First-principles data

trigonal Hf2NiCu3Ga2 (P3m1, No. 156); r2SCAN+rVV10; density of electronic states g(E) within roughly 0.2 eV on either side of the Fermi level: 0.397 states/eV per atom
rhombohedral Ni3Zn3Ga (R-3m, No. 166), Hg dopant on a Ga site, 1 in 4; r2SCAN+SOC; substitution energy: 0.95 eV
(11-20)-oriented trigonal MgZn2O3 surface (P-3m1, No. 164), 4.5 Å film; PET-OMat-S (machine-learned potential); E_surf: 1.71 J m-2
AlB2-type titanium diboride, Cr dopant on a Ti site, 25% Cr; TPSS; density of electronic states g(E) within roughly 0.4 eV on either side of the Fermi level: 0.271 states/eV per atom; spin polarization near EF: 15.53 %; net spin magnetic moment per cell: 1.37 μB; maximum local spin moment: 1.400 μB
Sc2SnN, thin (11-20)-oriented layer, about 10 Å thick (on the ordered crystal's own axes), with Al for the outermost Sc; HSE; work function φ: 4.28 eV
AgCu2Al5 (Cm), neutral Cu vacancy (next to 7 Al and 5 Cu), 24-atom cell, from the pure elements; PET-OMAD-S (machine-learned potential); energy of formation: 0.86 eV
orthorhombic RbPd2F5 (Imma, No. 74), neutral F-site vacancy (site 2 of 2), 32-atom cell, from the pure elements; GGA-PBEsol (remark: doubtful: the cell isn't fully relaxed); energy of formation: 2.79 eV
Ti2ZrMoTe8, neutral Ti-site vacancy in a sheet, 24-atom cell; HSE (remark: not the ground state; doubtful: this k-mesh is coarse for a metal); work function φ: 5.42 eV
BaMgAu, thin (101)-oriented layer, about 12 Å thick (on the ordered crystal's own axes), with Si for the outermost Au; r²SCAN; density of electronic states g(E) within roughly 0.2 eV on either side of the Fermi level: 0.642 states/eV per atom
orthorhombic MgCN2 (magnesium cyanamide) (Pnma, No. 62); PBE0; calculated largest Eg near the Fermi energy: 6.557 eV; calculated energy of the lowest unoccupied state relative to the highest occupied state: 6.557 eV
orthorhombic Nb2TiVS2O6 (Amm2, No. 38); HSE; density of electronic states g(E) within roughly 0.4 eV on either side of the Fermi level: 0.083 states/eV per atom; spin polarization near EF: -5.37 %; maximum local spin moment: 1.691 μB
Sr2Zn2GeSn (P-6m2), Si substituting for Ge, 1 in 4; optB88-vdW (remark: doubtful: it includes the strain energy of another functional's geometry); substitution energy: 0.36 eV
monoclinic SrGaTaO5 (C2/c, No. 15); r²SCAN; volume: 13.7 Å³/atom
(101)-oriented tetragonal NbRh surface (P4/mmm, No. 123), 6.8 Å film; GGA-PBEsol; density of electronic states g(E) within roughly 0.2 eV on either side of the Fermi level: 1.184 states/eV per atom
trigonal Nb5MoN6 (P-31m, No. 162); HSE; calculated band gap: 0.00 eV
tetragonal La2Pt4AuSn3 (P-4m2, No. 115), neutral Pt-site vacancy (site 1 of 3), 30-atom cell, from the pure elements; GGA-PBEsol; energy of formation: 0.73 eV